First-principles data

With rev-vdW-DF2, we obtain for the bond-breaking step that turns adsorbed CHNHC into adsorbed CHNC plus hydrogen adatom on Co/Si-terminated CoSi2(110) a N-H distance in the transition state (breaking bond) of 1.51 Å, a magnitude of the transition state's imaginary frequency (rigid slab) of 1013 cm-1, a net Bader charge on the adsorbate in the transition state of -2.09 e and a zero-point correction to the forward barrier of -0.21 eV.